DFT results

RuAuZn2 [P4/mmm, tetragonal] was studied in DFT (r2SCAN), where its density of states within about 0.2 eV of the Fermi level equals 0.358 states/eV per atom, its mean Fermi velocity equals 5.714 10⁵ m/s, its Drude plasma energy (mean over directions) equals 5.120 eV, its Drude plasma energy (in the basal plane) equals 5.568 eV, its Drude plasma energy (along c) equals 4.079 eV and its resistivity times mean free path, ρλ (mean over directions) equals 12.15 10⁻¹⁶ Ω m².
Within hybrid DFT (HSE06), CoNi3Fe2 [P2/m, monoclinic] (remark: doubtful: the cell isn't fully relaxed) is found to have a density of states within about 0.2 eV of the Fermi level of 0.344 states/eV per atom, a spin polarisation near the Fermi level of -40.74 % and a largest spin moment on one atom of 3.376 μB.
Within SOGGA, LaYCuZn [F-43m, cubic] (in the unit cell of LaYAgZn) is found to have a density of states within about 0.2 eV of the Fermi level of 1.010 states/eV per atom and a mean Fermi velocity of 3.087 10⁵ m/s.
Within r²SCAN-L, Sr2CuZnO4 [P4/mmm, tetragonal] is found to have a density of states within about 0.2 eV of the Fermi level of 0.087 states/eV per atom.